Simulation summary

[DD-RSH-CAM] tetragonal Bi2O2Se (space group No. 139), Vac_O (remark: further charges may be stable): transition level above valence band (+2/+1) = 1.03 eV, transition level below conduction band (+2/+1) = 0.00 eV, transition level above valence band (+1/0) = 1.03 eV, transition level below conduction band (+1/0) = 0.00 eV
[DFT-r2SCAN] Co0.733Fe0.267Al (space group No. 221), random alloy: mixing energy = 9.6 meV/atom, interaction parameter = 0.099 eV per shared site, density = 6.23 g/cm³, volume above Vegard's law = -3.2 %
[DFT-HSE06] orthorhombic SnMgAsP (space group No. 24), Mg_Sn (remark: further charges may be stable): transition level above valence band (-1/-2) = 0.67 eV, transition level below conduction band (-1/-2) = 1.04 eV
[DFT-r2SCAN] wolframite InTaO4 (space group P2/c), (010) surface, ending in 2 O over In: empty surface states below conduction bottom = 0.53 eV, tensile surface stress averaged over directions = 1.8 N/m
[r2SCAN with HSE06 band edges] tetragonal Ga2MgO4 (space group No. 91), N_O, Wyckoff position 8d at (0.26, 0.49, 0.99): emission width at 300 K (hole capture at charge -1) = 0.65 eV
[DFT-HSE06] orthorhombic CuLi2O2 (space group No. 71), (1 0 3) facet, terminated by Li over O, from the bulk band edges: ionization potential = 5.31 eV
[DFT-r2SCAN] wurtzite ZnO, Zr diffusing interstitially, +4 charge state (remark: In r2SCAN another form that isn't compact lies up to 0.4 eV below the one that the barrier counts from): migration barrier (within the (0 0 1) plane) = 1.39 eV, upper bound on the migration barrier (in all three dimensions) = 1.81 eV
[DFT-r2SCAN] hexagonal Nb5Si3B (space group No. 193), Vac_B^{0}, at the B-rich extreme: defect formation energy = 0.69 eV
[r2SCAN+rVV10] trigonal CdMgSe2 (space group No. 156), self-trapped hole (remark: no self-trapped carrier was found): trapping energy = 0.00 eV
[r2SCAN+rVV10 with HSE06 band edges] rhombohedral AlGaSb2 (space group No. 160), Vac_Sb, 3a position (0, 0, 0.63), optimal growth conditions for forming this defect: formation energy with Fermi level at valence band top (charge +3) = 3.08 eV, formation energy with Fermi level at valence band top (charge +2) = 3.19 eV, formation energy with Fermi level at valence band top (charge -1) = 3.48 eV, formation energy with Fermi level at valence band top (charge -2) = 4.02 eV, formation energy with Fermi level at valence band top (charge -3) = 4.65 eV
[DFT-r2SCAN] tetragonal Hf3Si (space group No. 139), (1 1 2) facet, terminated by Hf3Si over Hf3Si: tensile surface stress averaged over directions = 2.2 N/m
[DFT-r2SCAN] Cu2ZnSi0.25Ge0.75S4 (space group Pmn21), random alloy: volume = 18.4 Å³ per atom
[r2SCAN with HSE06 band edges] tetragonal Ca4AsPO (space group No. 107), Vac_As (remark: further charges may be stable): unpaired electrons (charge +3) = 0.00, unpaired electrons (charge +2) = 1, unpaired electrons (charge +1) = 0.00
[DD-RSH-CAM] triclinic Zr3HfO8 (space group No. 1), Vac_O, crystallographic site 1a located at 0.34, 0.36, 0.4 (remark: further charges may be stable): emission width at 300 K (hole capture at charge +1) = 0.64 eV
[DFT-r2SCAN] C15 HfCo2 (space group Fd-3m), (110) surface, ending in half a plane of Co over HfCo: outer atoms move out from slab middle (Co) = -0.18 Å
[DD-RSH-CAM] β-Si3N4 (space group P63/m), Ag on Si's site: transition level above valence band (-2/-3) = 3.84 eV, transition level below conduction band (-2/-3) = 3.08 eV
[DFT-r2SCAN] orthorhombic CoScSi2 (space group No. 63), (0 1 0) facet, terminated by Sc over 2 Si: outer atoms move out from slab middle (Sc) = -0.05 Å
[DFT-r2SCAN] cubic Ta3Sb (space group No. 223), (1 1 0) facet, terminated by Ta over Ta and Ta: work function = 3.55 eV
[DFT-HSE06] trigonal Ru2PtBa6O12Cl2 (space group No. 164), (0001) facet, terminated by Cl over Ba, from the bulk band edges: electron affinity = 2.73 eV
[PBE0] m-HfO2, Ta_Hf–C_O center: transition level above valence band (+4/+3) = 2.82 eV, transition level above valence band (+3/+2) = 2.89 eV, transition level above valence band (+2/-1) = 3.04 eV, transition level above valence band (-1/-2) = 5.93 eV
[DFT-HSE06] tetragonal BeZn3Se4 (space group No. 121), Vac_Be: transition level above valence band (0/-1) = 0.73 eV, transition level below conduction band (0/-1) = 2.25 eV, transition level above valence band (-1/-2) = 0.95 eV, transition level below conduction band (-1/-2) = 2.03 eV
[DFT-HSE06] hafnon (HfSiO4), N_O (remark: N_O(+5) may not be converged; the host may rearrange around N_O(+5)): net spin moment (charge +5) = 0 μB
[DFT-HSE06] rhombohedral Ca2SeS (space group No. 166), (10-17) facet, terminated by half a layer of S over Ca, from the bulk band edges: ionization potential = 5.59 eV
[DFT-r2SCAN] monoclinic Au5SrBa5 (space group No. 12), (0 1 0) facet, terminated by Au5SrBa5 over Au5SrBa5: outer atoms move out from slab middle (Au) = -0.03 Å, outer atoms move out from slab middle (Sr) = -0.27 Å
[DFT-r2SCAN] layered perovskite Sr2RuO4 (space group I4/mmm), dilute Al solute (remark: it replaces Ru): heat of solution at saturation = -0.05 eV, change of volume = -5.5 Å³ per solute atom
[DFT-HSE06] tetragonal AlInSb2 (space group No. 122), (0 0 1) facet, terminated by half a layer of Sb over InAl, from the bulk band edges: electron affinity = 3.68 eV
[DFT-r2SCAN] orthorhombic MgCu2O3 (space group No. 59), Vac_O^{0}, Wyckoff position 4e at (0.25, 0.1, 0.89), O-rich limit: unrelaxed formation energy = 3.66 eV, change of net moment = 0.0 μB
[r2SCAN+U] orthorhombic CrMnO4 (space group No. 63), (1 1 0) facet, terminated by O over Cr and 2 O: filled surface states above valence top = 0.42 eV, tensile surface stress averaged over directions = 0.3 N/m
[DFT-HSE06] tetragonal AlSr3O4F (space group No. 140), (1 0 1) facet, terminated by half a layer of O2F over Sr, O, SrAl, O, Sr, O2F and Sr, from the bulk band edges: electron affinity = 0.06 eV
[DFT-r2SCAN] cubic GaZrPd2 (space group No. 225), (1 0 0) facet, terminated by 2 Pd over ZrGa and, on the other side, terminated by ZrGa over 2 Pd: mean surface energy = 1.76 J/m², mean tensile surface stress averaged over directions = 2.8 N/m
[r2SCAN with HSE06 band edges] perovskite SrHfS3 (space group Pnma), interstitial S, in the growth that favours it most (remark: further charges may be stable): formation energy with Fermi level at valence band top (charge +4) = -0.46 eV, formation energy with Fermi level at valence band top (charge +3) = -0.15 eV, formation energy with Fermi level at valence band top (charge +2) = 0.00 eV, formation energy with Fermi level at valence band top (charge +1) = 0.82 eV, formation energy with Fermi level at valence band top (charge 0) = 1.25 eV, formation energy with Fermi level at valence band top (charge -1) = 3.92 eV
[r2SCAN with HSE06 band edges] monoclinic Al2Ag2SeS3 (space group No. 5), Vac_Al: transition level above valence band (-2/-3) = 2.01 eV, transition level below conduction band (-2/-3) = 0.91 eV